Simulation summary

formula  symmetry  case  functional  remark  result
BaPdSi  P2_13  free holes  r2SCAN+SOC  The undoped crystal's own electrons and holes change the coefficient by 10 μV/K or more up to 10²¹ per cm³ at 300 K, up to 10²¹ at 600 K and up to 10²¹ at 900 K, and the second set's often at heavier doping and lower temperature too. Those values hang on the overlap, and on giving electrons and holes the same relaxation time. HSE06 gives these bands no gap  S (300 K, doping 1e+18 cm⁻³) 8 uV/K; S (300 K, doping 1e+19 cm⁻³) 8 uV/K; S (300 K, doping 1e+20 cm⁻³) 8 uV/K; S (300 K, doping 1e+21 cm⁻³) 9 uV/K
K6Si2O7  P21/c  electrons  HSE06+SOC  -  (S²σ/τ)_max at T = 300 K 2.9 ×10¹⁰ W/(m K² s); (S²σ/τ)_max at T = 600 K 8.0 ×10¹⁰ W/(m K² s); (S²σ/τ)_max at T = 900 K 15 ×10¹⁰ W/(m K² s)
Sr3MoO6  R-3  -  r2SCAN meta-GGA  -  one-dimensional r.m.s. amplitude of vibration of strontium atoms at 0 K 0.040 Å; one-dimensional r.m.s. amplitude of vibration of molybdenum atoms at 0 K 0.033 Å; one-dimensional r.m.s. amplitude of vibration of oxygen atoms at 0 K 0.058 Å
CaLaPTe  R3m  -  r2SCAN+rVV10 and r2SCAN  -  elastic constant C11 102 GPa; elastic constant C12 30.5 GPa; elastic constant C13 36.7 GPa; elastic constant C33 87.5 GPa; elastic constant C44 41.2 GPa; elastic constant C14 11.2 GPa